DFT results

Crystal & System & Theory & Remark & Equilibrium defect charge state across the full band gap of GaAs [e] \\
\hline
As dangling bond (backed by two Ga) with Se in place of the As near the interface of Al2O3 on As-terminated GaAs(001) & depth 0.7 Å in the GaAs, upper As-terminated (001) face against Al$_{2}$O$_{3}$, interface 1 & TASK & one site in one model; shallow levels aren't counted & 0.00 \\